DFT results

r²SCAN+rVV10 predicts that a Ba6BiAlB6O18(3-2-12) slab (R-3) has a CBM depth below vacuum (semi-local functional) of 0.63 eV and an ionization energy (IE) calculated with a semilocal XC functional of 4.77 eV.